Computed values

r2SCAN predicts that Al on Y's site next to a vacancy of Y in cubic Y2O3 (space group Ia-3) (in its lowest form at each charge) (remark: not checked against measurements) has an Ω_rel for q = -3 with EF at the valence-band maximum of 4.4 Å^3, an Ω_rel for q = -3 with EF at the conduction-band minimum of -8.7 Å^3, a lowest (most negative or least positive) strain derivative of the formation energy among defect orientations, (001) biaxial tension, charge state -3, Fermi level at the valence band maximum of -122 meV/%, a biaxial strain coefficient of the defect formation energy ((001) plane, tensile positive), highest value over all orientations, charge state -3, Fermi energy at the valence-band edge of 20 meV/%, a rate of change of the formation energy with uniaxial-stress tensile strain along [110], q = -3, Fermi energy at the valence band edge, lowest value over orientations of -129 meV/% and a maximum strain derivative of the defect formation energy over orientations, uniaxial tension along [110], charge state -3, Fermi level at the VBM of 92 meV/%.